| formula | space group | method | formation energy per atom [eV/atom] |
|---|---|---|---|
| Zn7Mo | Fm-3m | r2SCAN meta-GGA | -0.01 |